{"formula": "B8 AlP", "case": "Pd_{Al}, 1 in 24", "xc": "DFT (r2SCAN)", "a-axis length [Å]": 3.592, "c lattice constant [Å]": 5.722, "mean dopant–neighbour distance over the 6 closest atoms [Å]": 2.505, "relative variation of the volume per atom [%]": -0.055}
{"formula": "V6CrRu", "sg": "P4/mmm", "xc": "DFT (r2SCAN)", "a-axis length [Å]": 4.176, "c lattice constant [Å]": 5.922, "density ρ [g cm⁻³]": 7.374, "average nearest-neighbor distance [Å]": 2.553, "mean Ru–neighbor distance (8 nearest neighbors) [Å]": 2.574}
{"formula": "SnGeSSe3", "sg": "P-1", "case": "Te_{Se} (site 1 of 3), 1 in 12", "xc": "rVV10", "a-axis length [Å]": 3.743, "cell parameter along the b axis [Å]": 6.577, "c lattice constant [Å]": 12.82, "mean dopant–neighbour distance over the 3 closest atoms [Å]": 2.892, "relative variation of the volume per atom [%]": 3.166}
{"formula": "Li2YScSe4", "sg": "P2/m", "case": "Hf_{Sc}, 1 in 4", "xc": "DFT (r2SCAN)", "a-axis length [Å]": 6.840, "cell parameter along the b axis [Å]": 3.946, "c lattice constant [Å]": 6.844, "mean dopant–neighbour distance over the 6 closest atoms [Å]": 2.708, "relative variation of the volume per atom [%]": -0.650}
{"formula": "Sc2Co3Pt", "sg": "R-3m", "case": "Zn_{Co}, 16.7% Zn", "xc": "DFT-PBEsol", "a-axis length [Å]": 4.847, "c lattice constant [Å]": 12.69, "mean dopant–neighbour distance over the 12 closest atoms [Å]": 2.712, "relative variation of the volume per atom [%]": 1.963}
{"formula": "MgScSnN3", "sg": "Cc", "xc": "hybrid DFT (HSE06)", "a-axis length [Å]": 10.43, "cell parameter along the b axis [Å]": 6.005, "c lattice constant [Å]": 5.370}
{"formula": "Mg2V2O7", "sg": "C2/m", "xc": "hybrid DFT (HSE06)", "a-axis length [Å]": 6.422, "cell parameter along the b axis [Å]": 8.598, "c lattice constant [Å]": 4.923}
{"formula": "Ca2Au8Sn", "sg": "P-1", "case": "In substituting for Au (site 4 of 4), 1 in 24", "xc": "DFT-PBEsol", "a-axis length [Å]": 4.973, "cell parameter along the b axis [Å]": 5.714, "c lattice constant [Å]": 8.466, "mean dopant–neighbour distance over the 9 closest atoms [Å]": 2.908, "relative variation of the volume per atom [%]": 0.897}
{"formula": "VP2O7", "sg": "C2/c", "case": "Nb_{V}, 1 in 4", "xc": "DFT-PBEsol", "a-axis length [Å]": 15.43, "cell parameter along the b axis [Å]": 4.099, "c lattice constant [Å]": 9.719, "⟨dNN⟩ at the dopant site [Å]": 1.739, "relative variation of the volume per atom [%]": 0.304}
{"formula": "Sc2AgGa", "sg": "Fm-3m", "case": "Pb_{Ga}, 1 in 8", "xc": "DFT (r2SCAN)", "a-axis length [Å]": 6.807, "mean dopant–neighbour distance over the 8 closest atoms [Å]": 3.037, "relative variation of the volume per atom [%]": 1.595}
{"formula": "MoVSe3Te", "sg": "P3m1", "case": "Fe_{V}, 1 in 4", "xc": "rev-vdW-DF2", "a-axis length [Å]": 3.355, "c lattice constant [Å]": 12.99, "mean dopant–neighbour distance over the 6 closest atoms [Å]": 2.446, "relative variation of the volume per atom [%]": -1.140}
{"formula": "Y5GaAl4", "sg": "P4/mmm", "xc": "DFT (r2SCAN)", "a-axis length [Å]": 3.593, "c lattice constant [Å]": 18.01, "density ρ [g cm⁻³]": 4.445, "average nearest-neighbor distance [Å]": 3.109, "smallest interatomic separation [Å]": 3.092}
{"formula": "Ge2Si5C", "sg": "Amm2", "case": "O_{C}, 1 in 4", "xc": "DFT-PBEsol", "a-axis length [Å]": 3.784, "cell parameter along the b axis [Å]": 7.402, "c lattice constant [Å]": 10.62, "mean dopant–neighbour distance over the 4 closest atoms [Å]": 2.672, "relative variation of the volume per atom [%]": 3.180}
{"formula": "InSe2", "sg": "C2/m", "xc": "rVV10", "a-axis length [Å]": 7.482, "cell parameter along the b axis [Å]": 4.004, "c lattice constant [Å]": 10.94, "density ρ [g cm⁻³]": 5.553, "average nearest-neighbor distance [Å]": 2.608, "average Se nearest-neighbor distance [Å]": 2.557}
{"formula": "hexagonal CdTe", "case": "P_{Cd}, 1 in 18", "xc": "DFT (r2SCAN)", "a-axis length [Å]": 4.634, "c lattice constant [Å]": 7.588}
{"formula": "TaCrGaC", "sg": "P-6m2", "xc": "DFT (r2SCAN)", "a-axis length [Å]": 3.024, "c lattice constant [Å]": 13.14}
{"formula": "SrMnNiAs2", "sg": "I-4m2", "xc": "DFT-PBEsol", "a-axis length [Å]": 3.979, "c lattice constant [Å]": 11.65, "density ρ [g cm⁻³]": 6.320, "average nearest-neighbor distance [Å]": 2.547, "smallest interatomic separation [Å]": 2.372}
{"formula": "MgCu4P2", "case": "(001) slab, about 9 Å thick (on the ordered crystal's own axes)", "xc": "DFT-PBEsol", "a-axis length [Å]": 10.02, "cell parameter along the b axis [Å]": 10.02, "average nearest-neighbor distance [Å]": 2.308, "distance between the outermost atomic planes [Å]": 7.826}
{"formula": "Y3O", "sg": "P6322", "xc": "DFT (r2SCAN)", "a-axis length [Å]": 6.193, "c lattice constant [Å]": 5.636}
{"formula": "ZnIn2SiO6", "sg": "R-3", "case": "Ga_{Zn}, 1 in 4", "xc": "DFT (r2SCAN)", "a-axis length [Å]": 5.277, "c lattice constant [Å]": 12.92, "mean dopant–neighbour distance over the 6 closest atoms [Å]": 2.029, "relative variation of the volume per atom [%]": -0.220}
{"formula": "WAlO4", "sg": "C2/m", "case": "Ti substituting for Al, 1 in 8", "xc": "DFT (r2SCAN)", "a-axis length [Å]": 9.195, "cell parameter along the b axis [Å]": 5.695, "c lattice constant [Å]": 4.598, "relative variation of the volume per atom [%]": 1.280}
{"formula": "6R-TaSe2", "case": "Sn_{Se} (site 4 of 4), 6.25% Sn", "xc": "r2SCAN+rVV10", "a-axis length [Å]": 3.456, "c lattice constant [Å]": 37.50, "mean dopant–neighbour distance over the 3 closest atoms [Å]": 2.933, "relative variation of the volume per atom [%]": -2.123}
{"formula": "FePt3", "sg": "P4/mmm", "case": "Ir_{Fe}, 1 in 8", "xc": "DFT-PBEsol", "a-axis length [Å]": 3.871, "c lattice constant [Å]": 3.838, "mean dopant–neighbour distance over the 12 closest atoms [Å]": 2.746, "relative variation of the volume per atom [%]": 0.436}
{"formula": "TiAl3-type VPt3", "xc": "DFT-PBEsol", "a-axis length [Å]": 3.837, "c lattice constant [Å]": 7.802, "density ρ [g cm⁻³]": 18.39, "average nearest-neighbor distance [Å]": 2.713, "smallest interatomic separation [Å]": 2.713, "experiment": "a = 3.86 Å (TiAl3 type (DO22))"}